{"formula": "4H-CSi", "sg": "P6_3mc, no. 186", "case": "iridium at an interstitial site (Ir_i), spin state with total moment 0 μB for defect charge +3 and 1 μB for defect charge +2", "xc": "HISS", "remark": "one charge is never the lowest (negative U); such values missed their lab check", "emission FWHM at 0 K for electron capture in charge state +3 [eV]": 0.35, "emission FWHM at 0 K for hole capture in charge state +2 [eV]": 0.47}
{"formula": "an N dangling bond (backed by three Ga) near the interface of Al2O3 on GaN(0001)", "case": "1.1 Å into the GaN from interface 2, the N face, (000-1), of GaN against Al2O3, total charge +1, reaction: among the atoms of N-H + H on an anion, a step that breaks N-H and O-H and forms N-H, Al-O and O-H", "xc": "HISS + transition-state theory with a kT/h prefactor", "remark": "one path at one site in one model; a more direct path may be much lower; not checked against measurements", "decadic logarithm of the ZPVE-corrected rate constant of the reverse reaction in s⁻¹ at 125 °C": -9.1, "decadic logarithm of the ZPVE-corrected rate constant of the reverse reaction in s⁻¹ at 400 °C": 0.1}
{"formula": "amorphous SiO2 with 4.1 OH per nm²", "case": "reaction O-[C3H9Si]* + SiH(NMe2)3 → O-SiH(NMe2)2* + [C3H9Si]NMe2 (SiH(NMe2)3 = tris(dimethylamino)silane) at a full inhibitor layer of (dimethylamino)trimethylsilane (bound by SiMe3(NMe2) + H* → SiC3H9* + C2H7N; 2.8 per nm²), 1.45 nm² cell, gas at 10 Pa", "xc": "transition-state theory on r2SCAN+rVV10", "remark": "not checked against measurements; one patch of a glass that a learned potential made; the slab has a lower form; with estimated vibrations", "base-10 logarithm of the Arrhenius A factor for reaction from the adsorbed precursor state in s⁻¹ at 250 °C": 10.9, "log10[k(250 °C)/s⁻¹] for the adsorbed precursor state reacting": -15.9}
{"formula": "zincblende AsB", "case": "substitutional silicon on the boron site (Si_B), charge +1, atom: As with 3 B at 2.06 Å and 1 Si at 2.28 Å, 2.3 Å from the defect", "xc": "PBEsol ΔSCF on r2SCAN geometries", "remark": "such values missed their lab check", "As 3d binding energy shift with respect to the pristine bulk [eV]": 0.58}
{"formula": "SF6 adsorbed on the clean TiN(100) surface", "case": "coverage 0.86 per nm², reacted: split into SF2 (unbound) and 4 × F (on Ti), 4 S-F bonds opened", "xc": "vdW-DF2", "d_min(F_ads-Ti_surf) [Å]": 1.82}
{"formula": "reaction Mo(CH2CHCH2)Cp(CO)2* + O* → MoCp(CO)2* + CH2CH(CH2)O* on Mo(321)", "xc": "optB88-vdW//rev-vdW-DF2", "remark": "the same calculation in rev-vdW-DF2 missed its lab check; the barrier may be far too high, as the path may not begin at the reactant's lowest pose; only an estimate, as no saddle converged", "E_act vs. separately adsorbed reactants [eV]": 2.98}
{"formula": "isolated Cs atom on a suspended pristine 1H-MoTe2 monolayer", "case": "at its landing site", "xc": "r2SCAN+rVV10", "remark": "the spin state depends on the k-mesh", "atomic moment of cesium by Hirshfeld analysis [μ_B]": 0.00, "total magnetisation [μ_B]": 1}
{"formula": "amorphous InGaZnO4 (a-InGaZnO4)", "case": "Zn atom (bonded to 4 O; 2.53 Å from the defect) at interstitial H (charge +1; as a hydroxyl; nearest metals Zn at 2.5 Å, In at 2.6 Å, Ga at 3.0 Å, In at 3.0 Å and In at 3.2 Å)", "xc": "DFT-r2SCAN", "remark": "not checked against measurements; a learned potential made the glass; includes a lasting rearrangement of the glass; without the cell's charged background, about 0.2 eV higher per unit of positive charge; with the core hole its sign may differ", "ΔEB(Zn 1s, initial state) with respect to the pristine-film Zn average [eV]": 0.20, "Zn 1s BE shift (initial state only, same atom, defective minus pristine) [eV]": -0.05}